According to RPBE, Ru migration by the vacancy mechanism in fcc Ir (Fm-3m) (path: the lowest for long-range travel, on Ir's site, paired with a vacancy of Ir) (remark: a rival form or path lies close; the same calculation in PBEsol missed its lab check) has a migration volume (positive if pressure raises the barrier) of 3.9 Å³, a slope of the migration barrier with tensile biaxial strain in the (111) plane (minimum over orientations) of -137 meV/%, a slope of the migration barrier with tensile biaxial strain in the (111) plane (maximum over orientations) of -102 meV/%, a slope of the migration barrier with tensile strain under uniaxial stress along [100] (minimum over orientations) of -163 meV/% and a slope of the migration barrier with tensile strain under uniaxial stress along [100] (maximum over orientations) of 28 meV/%.
At the HSE level, interstitial Ga (Ga_i) diffusion in diamond (carbon) (path: the lowest for long-range travel along one line, charge +1) (remark: a rival form or path lies close; the same calculation in r2SCAN missed its lab check) shows a migration volume (positive if pressure raises the barrier) of -1.6 Å³, a slope of the migration barrier with tensile biaxial strain in the (001) plane (minimum over orientations) of 10 meV/%, a slope of the migration barrier with tensile biaxial strain in the (001) plane (maximum over orientations) of 117 meV/%, a slope of the migration barrier with tensile strain under uniaxial stress along [110] (minimum over orientations) of -330 meV/% and a slope of the migration barrier with tensile strain under uniaxial stress along [110] (maximum over orientations) of 340 meV/%.
At the r²SCAN level, Ta migration by the vacancy mechanism in hcp Ru (P63/mmc) (path: the lowest for long-range travel, on Ru's site, paired with a vacancy of Ru) (remark: a rival form or path lies close; the same calculation in PBEsol missed its lab check) shows a migration volume (positive if pressure raises the barrier) of 3.0 Å³, a slope of the migration barrier with tensile biaxial strain in the (001) plane of -81 meV/%, a slope of the migration barrier with tensile strain under uniaxial stress along [100] (minimum over orientations) of -66 meV/% and a slope of the migration barrier with tensile strain under uniaxial stress along [100] (maximum over orientations) of 25 meV/%.
At the GGA-PBEsol level, Cu migration by the vacancy mechanism in Mo (Im-3m) (path: the lowest for long-range travel, on Mo's site, paired with a vacancy of Mo) (remark: this method missed its lab check) shows a migration volume (positive if pressure raises the barrier) of -0.5 Å³, a slope of the migration barrier with tensile biaxial strain in the (110) plane (minimum over orientations) of -39 meV/%, a slope of the migration barrier with tensile biaxial strain in the (110) plane (maximum over orientations) of 51 meV/%, a slope of the migration barrier with tensile strain under uniaxial stress along [100] (minimum over orientations) of -13 meV/% and a slope of the migration barrier with tensile strain under uniaxial stress along [100] (maximum over orientations) of 13 meV/%.
According to r²SCAN, interstitial Cu (Cu_i) diffusion in HfZrO4 (hafnium zirconate) (No. 7) (an ordered alloy, path: the lowest for long-range travel along one line, charge +1) (remark: a rival form or path lies close; not checked against measurements) has a migration volume (positive if pressure raises the barrier) of 3.3 Å³, a slope of the migration barrier with tensile biaxial strain in the (001) plane of -83 meV/% and a slope of the migration barrier with tensile strain under uniaxial stress along [100] of -63 meV/%.
At the GGA-PBEsol level, interstitial B (B_i) diffusion in GaAs (gallium(III) arsenide) (path: the lowest for long-range travel, charge +1) (remark: a rival form or path lies close; the same calculation in r2SCAN missed its lab check) shows a migration volume (positive if pressure raises the barrier) of 1.5 Å³, a slope of the migration barrier with tensile biaxial strain in the (001) plane (minimum over orientations) of -44 meV/%, a slope of the migration barrier with tensile biaxial strain in the (001) plane (maximum over orientations) of 67 meV/%, a slope of the migration barrier with tensile strain under uniaxial stress along [110] (minimum over orientations) of -60 meV/% and a slope of the migration barrier with tensile strain under uniaxial stress along [110] (maximum over orientations) of 46 meV/%.
According to GGA-PBEsol, F migration by the vacancy mechanism in theta-TaN (P-6m2) (path: the lowest for long-range travel within one plane, on N's site, paired with a vacancy of N) (remark: a rival form or path lies close; a doubtful electronic state; not checked against measurements) has a migration volume (positive if pressure raises the barrier) of 2.4 Å³, a slope of the migration barrier with tensile biaxial strain in the (001) plane of -31 meV/%, a slope of the migration barrier with tensile strain under uniaxial stress along [100] (minimum over orientations) of -39 meV/% and a slope of the migration barrier with tensile strain under uniaxial stress along [100] (maximum over orientations) of 46 meV/%.
According to HSE, Zn migration by the interstitial mechanism in β-Ga2O3 (C2/m) (path: the lowest for long-range travel along one line, charge +2) (remark: a rival form or path lies close; an unconfirmed saddle; not checked against measurements) has a migration volume (positive if pressure raises the barrier) of -3.4 Å³, a slope of the migration barrier with tensile biaxial strain in the (001) plane of -72 meV/% and a slope of the migration barrier with tensile strain under uniaxial stress along [100] of -27 meV/%.
According to GGA-PBEsol, C-vacancy-assisted migration of C-site O in 3C-carborundum (path: the lowest for long-range travel, charge +2) (remark: a rival form or path lies close; not checked against measurements) has a migration volume (positive if pressure raises the barrier) of 4.1 Å³, a slope of the migration barrier with tensile biaxial strain in the (001) plane (minimum over orientations) of -185 meV/%, a slope of the migration barrier with tensile biaxial strain in the (001) plane (maximum over orientations) of -9 meV/%, a slope of the migration barrier with tensile strain under uniaxial stress along [110] (minimum over orientations) of -156 meV/% and a slope of the migration barrier with tensile strain under uniaxial stress along [110] (maximum over orientations) of 125 meV/%.
According to GGA-PBEsol, interstitial As (As_i) diffusion in CaF2 (calcium difluoride) (No. 225) (path: the lowest for long-range travel within one plane, charge -1) (remark: a rival form or path lies close; not checked against measurements) has a migration volume (positive if pressure raises the barrier) of -0.5 Å³, a slope of the migration barrier with tensile biaxial strain in the (001) plane (minimum over orientations) of -49 meV/%, a slope of the migration barrier with tensile biaxial strain in the (001) plane (maximum over orientations) of 41 meV/%, a slope of the migration barrier with tensile strain under uniaxial stress along [110] (minimum over orientations) of -91 meV/% and a slope of the migration barrier with tensile strain under uniaxial stress along [110] (maximum over orientations) of 66 meV/%.
At the HSE level, interstitial N (N_i) diffusion in rhombohedral perovskite lanthanum aluminum oxide (path: the lowest for long-range travel, charge -1) (remark: rough, as the host's stress is far from linear; a rival form or path lies close; not checked against measurements) shows a migration volume (positive if pressure raises the barrier) of 1.7 Å³, a slope of the migration barrier with tensile biaxial strain in the (001) plane of 11 meV/%, a slope of the migration barrier with tensile strain under uniaxial stress along [100] (minimum over orientations) of -170 meV/% and a slope of the migration barrier with tensile strain under uniaxial stress along [100] (maximum over orientations) of 104 meV/%.
At the r²SCAN level, interstitial C (C_i) diffusion in α-quartz germanium oxide (No. 152) (path: the lowest for long-range travel along one line, charge 0) (remark: a rival form or path lies close; not checked against measurements) shows a migration volume (positive if pressure raises the barrier) of 6.2 Å³, a slope of the migration barrier with tensile biaxial strain in the (001) plane of -113 meV/%, a slope of the migration barrier with tensile strain under uniaxial stress along [100] (minimum over orientations) of -53 meV/% and a slope of the migration barrier with tensile strain under uniaxial stress along [100] (maximum over orientations) of -19 meV/%.